First-principles data

AuNi<sub>3</sub> (Pm-3m, cubic) by MACE-MPA-0 (machine-learned potential) → volume 12.7 Å³/atom
MnSe (P6<sub>3</sub>/mmc, hexagonal) by PBE (remark: not the ground state; doubtful: it includes the strain energy of another functional's geometry) → E<sub>f</sub> -0.35 eV/atom; vs measured: MnSe (cubic, Fm-3m): formation enthalpy -149 kJ/mol (298 K)
Nb<sub>2</sub>Se<sub>5</sub> (Pbam, orthorhombic) by MACE-MPA-0 (machine-learned potential) → E<sub>f</sub> -0.43 eV/atom
PdCu<sub>2</sub>AuSn<sub>2</sub> (I4mm, tetragonal) by LAK → volume 18.5 Å³/atom